Simulation summary

RbIn3Se2 (rubidium indium selenide) [P-3m1, No. 164], on the lattice of RbAu3Se2 by GGA-PBEsol => ⟨d_NN⟩ 3.154 angstrom, In-site bond length averaged over the 2 nearest neighbours 3.024 angstrom
MgTiCo6C2 (magnesium titanium cobalt carbide) [P4/mmm, No. 123] by MACE-MPA-0 (machine-learned potential) => lowest zone-center optical phonon frequency (negative if imaginary) 101.0 cm-1